Calculated properties

With rev-vdW-DF2, we obtain for the Si-terminated C54 TiSi2(111) slab with Nb substituted at one Si site 0.6 Å below the surface (lattice constants ordered a < b < c) (remark: the clean surface is partly reconstructed) a height of Nb above the clean surface's top atoms of -0.61 Å, a displacement of Nb from the lattice site of 0.27 Å, a distance from Nb to the nearest Ti of 2.55 Å, a distance from Nb to the nearest Si of 2.62 Å, a Bader charge of Nb of 0.19 e and a largest displacement of a host atom of 0.49 Å.